Calculated properties

1. Ca8Ni15AlO24(O2)8 [Pm]: r²SCAN+U magnetic moment 0.0 μ_B/atom
2. BaGe2 [P4332]: DFT (r2SCAN) magnetic moment 0.0 μ_B/atom
3. PrNiSiN [P4/nmm]: DFT (r2SCAN) (remark: 4f moments left out) magnetic moment 0.0 μ_B/atom
4. HfTiNbC3 [Imm2]: DFT (r2SCAN) magnetic moment 0.0 μ_B/atom
5. Pd2ZnSi [P21/m]: DFT (r2SCAN) magnetic moment 0.0 μ_B/atom
6. Mg16Zn16OTe31 [Cmm2]: HSEsol magnetic moment 0.0 μ_B/atom
7. Sc6Fe2Al [Immm]: DFT (r2SCAN) magnetic moment 0.2 μ_B/atom
8. Y13N15 [P4/nmm]: DFT (r2SCAN) magnetic moment 0.0 μ_B/atom
9. InAlP2 [I-42d]: DFT (r2SCAN) magnetic moment 0.0 μ_B/atom
10. HfGe [I41/amd]: DFT (r2SCAN) magnetic moment 0.0 μ_B/atom
11. Ti4Ge4Sb3Te [P4/nmm]: r²SCAN+rVV10 magnetic moment 0.0 μ_B/atom
12. Ba2Mg4Ni6Cu3 [R-3m]: DFT (r2SCAN) magnetic moment 0.0 μ_B/atom
13. Zn3RuI8 [P63mc]: HSE06+D3 magnetic moment 0.0 μ_B/atom
14. WF4 [Immm]: r²SCAN+rVV10 magnetic moment 0.0 μ_B/atom
15. AlTa2CS2 [P63/mmc]: r²SCAN+rVV10 magnetic moment 0.0 μ_B/atom
16. Ni2Ga2Sb [P3m1]: DFT (r2SCAN) magnetic moment 0.0 μ_B/atom
17. YFe11Si [P4/nmm]: DFT (PBEsol) (remark: the magnetic order is undecided) magnetic moment 1.6 μ_B/atom
18. InP: hybrid DFT (HSE06) magnetic moment 0.0 μ_B/atom
19. LiMgScTeO6 [R3]: DFT (r2SCAN) magnetic moment 0.0 μ_B/atom
20. Er4Os7Ge6 [Im-3m]: DFT (r2SCAN) (remark: 4f moments left out) magnetic moment 0.0 μ_B/atom
21. In8Al4SbAs11 [P1]: r²SCAN+rVV10 magnetic moment 0.0 μ_B/atom
22. La2Sc2SnSiO [C2/m]: DFT (r2SCAN) magnetic moment 0.2 μ_B/atom
23. RbNb4O10 [P21/c]: DFT (r2SCAN) (remark: the magnetic order is undecided) magnetic moment 0.1 μ_B/atom
24. LiAgBeSiS4 [I-4]: PBE0 magnetic moment 0.0 μ_B/atom